Cd$_6$PbSnSe$_6$Te$_2$ in Pm, at the lattice parameters of SnPbGe$_6$Se$_6$Te$_2$ by DFT-PBEsol => average nearest-neighbor distance 2.853 Å, average distance from the Cd site to its 6 nearest neighbors 2.855 Å
platinum molybdenum sulfide (PtMoS$_4$) in C2/m, at the lattice parameters of PtMoSe$_4$ by r2SCAN+rVV10 => average nearest-neighbor distance 2.441 Å, average distance from the S site to its 3 nearest neighbors 2.447 Å